Simulation summary

We ran ωB97M-V/SMD//B3LYP-D4 on TS1 for Zr–O cleavage by HF in the ZrO2 cluster model Zr(OH)3-OZr(OH)3 in aqueous solution (1 further explicit water, etchant at 1 mol/L, a path on which the metal first binds the new group; at this point: Zr-F forms and H transfer) and found that its Wiberg index of the scissile Zr–O bond to the leaving group is 0.91, its intrinsic atomic orbital (IAO) charge on the Zr center is 1.82 e, its partial charge on the leaving oxygen from intrinsic atomic orbital analysis is -0.83 e and its forming-bond Zr–F Wiberg index is 0.06.
When the first intermediate in the aqueous cleavage of the Zr-O bond of Zr(OH)3-OZr(OH)3 (a cluster model of ZrO2) by HF (2 further explicit waters, etchant at 1 mol/L, a path on which the metal first binds the new group; at this point: with the bond whole and a new group other than water on the metal) is calculated with ωB97M-V/SMD//B3LYP-D4, the Wiberg index of the scissile Zr–O bond to the leaving group is 0.90, the intrinsic atomic orbital (IAO) charge on the Zr center is 1.74 e, the partial charge on the leaving oxygen from intrinsic atomic orbital analysis is -0.83 e and the WBI(Zr–F, new bond) is 0.62.
When the second intermediate in the aqueous cleavage of the Zr-O bond of Zr(OH)3-OZr(OH)3 (a cluster model of ZrO2) by H2PO4⁻ (3 further explicit waters, etchant at 1 mol/L, a path on which the metal first binds the new group; at this point: with the bond whole and a new group other than water on the metal) is calculated with ωB97M-V/SMD//B3LYP-D4, the Wiberg index of the scissile Zr–O bond to the leaving group is 0.21 and the partial charge on the leaving oxygen from intrinsic atomic orbital analysis is -0.70 e.